Crystal & System & Functional & Remark & net spin magnetisation per cell [μ_B] & Largest local spin magnetic moment μ$_{spin}$ [μ_B] \\
\hline
stannite-type Ag$_{2}$ZnSnS$_{4}$ & Pd$_{Sn}$ defect, 1 in every 4 substituted & r2SCAN meta-GGA & doubtful & 0.442 & 0.037 \\